Compound	Case	Functional	Remark	Fixed-geometry 0 → +1 level above the valence-band edge of 4H-SiC [eV]	Franck-Condon relaxation energy in charge state +1 after the vertical transition from 0 [eV]	Configuration-coordinate difference ΔQ between the +1 and 0 charge states [amu^½ Å]
interstitial H near the interface of SiO2 on 4H-SiC(11-20)	0.1 Å into the amorphous SiO2 from interface 1, bonded to 1 C at charge +1, bonded to 2 Si at charge -1	HSE	one site in one model; this method missed its lab check; includes rebonding	-0.06	2.07	6.7